Q: What does r²SCAN give for cubic Ni2NbSn (space group Fm-3m, No. 225)?
A: The average Bader volume of Ni is 13.2 Å³, the average Bader volume of Nb is 14.1 Å³ and the average Bader volume of Sn is 17.6 Å³.

Q: What does r²SCAN give for monoclinic Li4ZrTiO6 (space group C2, No. 5)?
A: The average Bader volume of Li is 3.1 Å³, the average Bader volume of Zr is 9.8 Å³, the average Bader volume of Ti is 6.7 Å³ and the average Bader volume of O is 14.4 Å³.